Computed values

DFT (r2SCAN) predicts that an As vacancy near the Al₂O₃/GaAs(001) interface with As termination (0.7 Å into the GaAs from interface 1, the upper As-terminated (001) face of GaAs against Al2O3, at a site bonded to 2 Al + 2 Ga, Fermi level at the VBM of GaAs, against grey As) (remark: one site in one model; the carrier is trapped on other atoms nearby; not checked against measurements) has an E_f (q = -2) of 4.35 eV. hybrid DFT (HSE06) gives oxygen vacancy near the a-Y₂O₃/a-SiO₂ interface (3.7 Å into the amorphous Y₂O₃ from interface 1, site bonded to 3 Y, EF at the VBM of amorphous Y₂O₃, vs. O₂ molecules) (remark: one site in one model; not checked against measurements) an E_f (q = +1) of 2.13 eV and an E_f (q = 0) of 6.08 eV. r2SCAN+rVV10//rev-vdW-DF2 predicts that nickel–CH₃NC(CH₃)NCH₂ fragment on the Al-terminated Ni₂Al₃(10-11) surface (remark: the same calculation in rev-vdW-DF2 missed its lab check) has a formation energy w.r.t. Ni(s) + CH₄(g) + NH₃(g) + H₂(g) of 2.89 eV. HISS predicts that interstitial O near the interface of SiO2 on 4H-SiC(11-20) (1.1 Å into the 4H-SiC from interface 2, bonded to 2 Si at charge 0, bonded to 2 Si at charge -2, Fermi level at the VBM of 4H-SiC, against O2 molecules) (remark: one site in one model; its rebonding leaves an atom further out short of a bond; not converged with the cell's size; its depth differs with its charge; not checked against measurements) has an E_f (q = -2) of 5.04 eV. optB88-vdW//rev-vdW-DF2 predicts that COOH adsorbed on Mo(110) precovered with 1.1 PhMe per nm² (1.75 nm² cell) (remark: the same calculation in rev-vdW-DF2 missed its lab check on clean surfaces) has a formation energy referenced to gas-phase H₂O, CH₄ and H₂ of 0.47 eV. DD-PBE0 gives F at an interstitial site in a-In₂O₃ (site where it relaxes to a fluoride ion in the -1 charge state, d(F–In) = 2.21, 2.22, 2.44 Å, EF = EC, μ_F = ½E(F₂)) (remark: a learned potential made the glass; not checked against measurements; one site in one model) an E_f (q = -1) of -3.15 eV. HISS gives a vacant O site near the interface of orthorhombic-phase HfO₂(100) on amorphous SiO₂ (1.8 Å into the orthorhombic HfO2 from interface 2, at a site bonded to 3 Hf, Fermi level at the VBM of orthorhombic HfO2, against O2 molecules) (remark: one site in one model; not converged with the cell's size; not checked against measurements) an E_f (q = +2) of -2.25 eV, an E_f (q = +1) of 2.30 eV, an E_f (q = 0) of 6.99 eV and an E_f (q = -1) of 12.98 eV. hybrid DFT (HSE06) predicts that interstitial O near the interface of SiO2 on Si(001) under 1.5% biaxial tension (5.1 Å into the amorphous SiO2 from interface 2, bonded to 1 O + 1 Si at charge 0, bonded to 2 Si at charge -2, Fermi level at the VBM of Si, against O2 molecules) (remark: one site in one model; not converged with the cell's size; its depth differs with its charge; not checked against measurements) has an E_f (q = -2) of 2.37 eV.